Computed values

r2SCAN-D4//ωB97X-D3(BJ) run on gaseous N2H2, name: diazene finished: IP_ad = 9.32 eV
ωB97M-V//ωB97X-D3(BJ) run on gaseous AlCl2(thf), name: dichloro(tetrahydrofuran)aluminium (remark: not checked against measurements) finished: IP_ad = 5.49 eV
r2SCAN-D4//ωB97X-D3(BJ) run on gaseous C2H5I, name: iodoethane finished: IP_ad = 9.09 eV
ωB97M-V//ωB97X-D3(BJ) run on gaseous ZrCl2(OSiMe3), name: dichloro(trimethylsiloxo)zirconium (remark: not checked against measurements) finished: IE_ad (rearranged cation structure) = 6.68 eV
ωB97M-V//ωB97X-D3(BJ) run on gaseous CH3CH(CH2)NH2 (remark: not checked against measurements) finished: IE_ad (rearranged cation structure) = 4.68 eV
ωB97M-V//ωB97X-D3(BJ) run on gaseous PCl(OiPr), name: chloro(isopropoxo)phosphorus (remark: not checked against measurements) finished: IP_ad = 7.12 eV
B2GP-PLYP-D3(BJ)//ωB97X-D3(BJ) run on gaseous LaI2, name: lanthanum diiodide (remark: not checked against measurements) finished: IP_ad = 5.88 eV, adiabatic electron affinity = 1.49 eV
CCSD(T)//ωB97X-D3(BJ) run on gaseous TiI4, name: titanium tetraiodide (remark: not checked against measurements) finished: IP_ad = 9.17 eV
r2SCAN-D4//ωB97X-D3(BJ) run on gaseous CHF2Br, name: bromodifluoromethane finished: IP_ad = 10.82 eV
B2GP-PLYP-D3(BJ)//ωB97X-D3(BJ) run on gaseous CoF3, name: cobalt trifluoride (remark: not checked against measurements; a ground state's spin is unsure) finished: IP_ad = 13.10 eV
PBE0-D3(BJ)//ωB97X-D3(BJ) run on gaseous ZnEtCl, name: chloro(ethyl)zinc (remark: not checked against measurements) finished: IP_ad = 9.40 eV, adiabatic electron affinity = 0.23 eV, vertical detachment energy of the anion = 1.24 eV
r2SCAN-D4//ωB97X-D3(BJ) run on gaseous (SiMe2O)3, name: hexamethylcyclotrisiloxane finished: IP_ad = 8.83 eV